{"compound": "reaction Mo(CH2CHCH2)Cp(CO)2* → Mo(CH2CHCH2)(CO)2* + (Cp)* on Mo(321) precovered with 10.8 NH per nm²", "system": "1.67 nm² surface supercell", "method": "harmonic transition-state theory on r²SCAN+rVV10//rev-vdW-DF2", "remark": "the same calculation in rev-vdW-DF2 missed its lab check on clean surfaces' barriers; an adsorbed state may be short-lived; it may split as it lands; the path may rise further; only an estimate, as no saddle converged; may be too fast, as any rise to the separated fragments isn't counted", "log10 of the forward rate constant in s⁻¹ at 200 °C": -7.6, "log10 of the forward rate constant in s⁻¹ at 300 °C": -4.1, "log10 of the forward rate constant in s⁻¹ at 400 °C": -1.6}
{"compound": "the reaction H2* + I* → HI* + H* on Si/Ti-terminated Ti5Si3(0001)", "method": "harmonic transition-state theory on RPBE//rev-vdW-DF2", "remark": "the program warned about an electronic state; the barrier may be too low, as DFT didn't follow the whole path", "log10 of the forward rate constant in s⁻¹ at 200 °C, per site at unit coverages": -15.1, "log10 of the forward rate constant in s⁻¹ at 300 °C, per site at unit coverages": -10.4, "log10 of the forward rate constant in s⁻¹ at 400 °C, per site at unit coverages": -7.1, "lg(k_rev/s⁻¹) at 300 °C, site-normalised, unit coverages": -0.6}
{"compound": "reaction Ru(cod)(CO)3* → Ru(cod)(CO)2* + CO* on Ru(0001) precovered with 10.1 H per nm²", "system": "1.59 nm² cell, cod: 1,5-cyclooctadiene", "method": "harmonic transition-state theory on rev-vdW-DF2", "remark": "this method missed its lab check on clean surfaces' barriers; a bond is so stretched that an adsorbate may be little more than its pieces; a ligand is bound by another atom than usual; the search may have missed a lower arrangement of the layer; may be too fast, as any rise to the separated fragments isn't counted", "log10 of the forward rate constant in s⁻¹ at 200 °C": 12.3, "log10 of the forward rate constant in s⁻¹ at 300 °C": 12.4, "log10 of the forward rate constant in s⁻¹ at 400 °C": 12.5}
{"compound": "the reaction ZrCp2* + H* → Zr(Cp)* + CpH* on Al-terminated D023-ZrAl3(110)", "method": "harmonic transition-state theory on RPBE//rev-vdW-DF2", "remark": "the path may rise further; only an estimate, as no saddle converged", "log10 of the forward rate constant in s⁻¹ at 200 °C, per site at unit coverages": 1.9, "log10 of the forward rate constant in s⁻¹ at 300 °C, per site at unit coverages": 3.8, "log10 of the forward rate constant in s⁻¹ at 400 °C, per site at unit coverages": 5.1, "lg(k_rev/s⁻¹) at 300 °C, site-normalised, unit coverages": -0.2}
{"compound": "the reaction Si(CH3)3* → Si(CH3)2* + CH3* on Co(0001)", "method": "harmonic transition-state theory on RPBE//rev-vdW-DF2", "log10 of the forward rate constant in s⁻¹ at 200 °C": 5.8, "log10 of the forward rate constant in s⁻¹ at 300 °C": 6.9, "log10 of the forward rate constant in s⁻¹ at 400 °C": 7.6, "lg(k_rev/s⁻¹) at 300 °C, site-normalised, unit coverages": 7.4}
{"compound": "reaction Rh(acac)(CO)2* → Rh(acac)(CO)* + CO* on Rh(211) precovered with 1.7 acac per nm²", "system": "1.78 nm² cell, acac: acetylacetonate", "method": "harmonic transition-state theory on RPBE//rev-vdW-DF2", "remark": "may be too fast, as any rise to the separated fragments isn't counted", "log10 of the forward rate constant in s⁻¹ at 200 °C": -1.2, "log10 of the forward rate constant in s⁻¹ at 300 °C": 1.1, "log10 of the forward rate constant in s⁻¹ at 400 °C": 2.8}
{"compound": "O2 dissociation (O2* → 2 O*) on Ir(111) with 1.9 preadsorbed Cp ligands per nm²", "system": "1.61 nm² surface supercell", "method": "harmonic transition-state theory on rev-vdW-DF2", "remark": "this method missed its lab check on clean surfaces' barriers; an adsorbed state may be short-lived; the layer has a lower arrangement that the search missed", "log10 of the forward rate constant in s⁻¹ at 200 °C": 12.5, "log10 of the forward rate constant in s⁻¹ at 300 °C": 12.6, "log10 of the forward rate constant in s⁻¹ at 400 °C": 12.7}
{"compound": "SiH4* dissociation to SiH3* + H* over Si-precovered, Si-terminated Mo3Si(110) (17.7 adatoms/nm²)", "system": "1.35 nm² surface supercell", "method": "harmonic transition-state theory on rev-vdW-DF2", "remark": "this method missed its lab check on clean surfaces' barriers; the saddle has no imaginary mode on a rigid slab; the search may have missed a lower arrangement of the layer", "log10 of the forward rate constant in s⁻¹ at 200 °C": 3.6, "log10 of the forward rate constant in s⁻¹ at 300 °C": 4.8, "log10 of the forward rate constant in s⁻¹ at 400 °C": 5.7, "reactive sticking coefficient at 300 °C (log10)": -6.2}
{"compound": "SiF4* → SiF3* + F* on a RuSi(110) slab (CsCl type, Ru/Si-terminated) with a preadsorbed Cl coverage of 3.1 nm⁻²", "system": "0.97 nm² surface supercell", "method": "harmonic transition-state theory on RPBE//rev-vdW-DF2", "remark": "DFT didn't follow the whole path; the reactant is unbound in this method, so this means little", "log10 of the forward rate constant in s⁻¹ at 200 °C": -0.7, "log10 of the forward rate constant in s⁻¹ at 300 °C": 1.5, "log10 of the forward rate constant in s⁻¹ at 400 °C": 3.0}
{"compound": "formation of 2 OH* from H2O* and O* on the Hf/N-terminated (100) facet of HfN", "method": "harmonic transition-state theory on RPBE//rev-vdW-DF2", "log10 of the forward rate constant in s⁻¹ at 200 °C, per site at unit coverages": 8.3, "log10 of the forward rate constant in s⁻¹ at 300 °C, per site at unit coverages": 9.0, "log10 of the forward rate constant in s⁻¹ at 400 °C, per site at unit coverages": 9.5, "lg(k_rev/s⁻¹) at 300 °C, site-normalised, unit coverages": -5.1}
{"compound": "NiCl* dissociation to Ni* + Cl* on Ni-precovered (15.6 nm⁻²) Si-terminated NiSi2(111)", "system": "1.15 nm² surface supercell", "method": "harmonic transition-state theory on rev-vdW-DF2", "remark": "this method missed its lab check on clean surfaces' barriers; the saddle has no imaginary mode on a rigid slab", "log10 of the forward rate constant in s⁻¹ at 200 °C": 4.7, "log10 of the forward rate constant in s⁻¹ at 300 °C": 6.1, "log10 of the forward rate constant in s⁻¹ at 400 °C": 7.1, "lg(k_rev/s⁻¹) at 300 °C, site-normalised, unit coverages": 11.6}
{"compound": "surface reaction Al(CH3)2Cl* → Al(CH3)2* + Cl* over Al-terminated RuAl(100) with a preadsorbed cyclopentadienyl density of 3.1 per nm²", "system": "1.61 nm² surface supercell", "method": "harmonic transition-state theory on RPBE//rev-vdW-DF2", "remark": "the barrier may be far too high, as the top wasn't joined to the reactant; no saddle, as the path falls straight to the products; may be too fast, as any rise to the separated fragments isn't counted", "log10 of the forward rate constant in s⁻¹ at 200 °C": -6.7, "log10 of the forward rate constant in s⁻¹ at 300 °C": -3.8, "log10 of the forward rate constant in s⁻¹ at 400 °C": -1.8}
{"compound": "reaction Al(C2H5)2(EtCp)* → Al(C2H5)2* + (EtCp)* on Al/Co-terminated CoAl(110)", "method": "harmonic transition-state theory on rev-vdW-DF2", "remark": "this method missed its lab check on barriers; an adsorbate's ring lies on the surface, and has nearly left its metal", "log10 of the forward rate constant in s⁻¹ at 200 °C": 8.3, "log10 of the forward rate constant in s⁻¹ at 300 °C": 9.3, "log10 of the forward rate constant in s⁻¹ at 400 °C": 10.1}
{"compound": "elementary step CH3NH* → CH2NH* + H* on the Al/Cu-terminated θ-CuAl2(101) surface", "method": "harmonic transition-state theory on RPBE//rev-vdW-DF2", "log10 of the forward rate constant in s⁻¹ at 200 °C": -1.0, "log10 of the forward rate constant in s⁻¹ at 300 °C": 1.4, "log10 of the forward rate constant in s⁻¹ at 400 °C": 3.1, "lg(k_rev/s⁻¹) at 300 °C, site-normalised, unit coverages": 7.2}
{"compound": "NbCl5(ads) → NbCl4(ads) + Cl(ads) on Si-terminated NbSi2(10-12) at an Cl precoverage of 7.8 nm⁻²", "system": "1.53 nm² surface supercell", "method": "harmonic transition-state theory on RPBE//rev-vdW-DF2", "remark": "the surface itself rearranges; the layer has a lower arrangement that the search missed; the saddle has no imaginary mode on a rigid slab; the layer rearranges into a higher form than its reference, and a lower one may exist; may be too fast, as any rise to the separated fragments isn't counted; the reactant is unbound in this method, so this means little", "log10 of the forward rate constant in s⁻¹ at 200 °C": -42.4, "log10 of the forward rate constant in s⁻¹ at 300 °C": -33.3, "log10 of the forward rate constant in s⁻¹ at 400 °C": -26.9}
{"compound": "bond scission of adsorbed SiI2OH that gives SiI2* and OH* on the Si-terminated (110) surface of Mo5Si3", "method": "harmonic transition-state theory on r²SCAN+rVV10//rev-vdW-DF2", "remark": "the same calculation in rev-vdW-DF2 missed its lab check on barriers", "log10 of the forward rate constant in s⁻¹ at 200 °C": 6.8, "log10 of the forward rate constant in s⁻¹ at 300 °C": 7.9, "log10 of the forward rate constant in s⁻¹ at 400 °C": 8.7, "lg(k_rev/s⁻¹) at 300 °C, site-normalised, unit coverages": 7.0}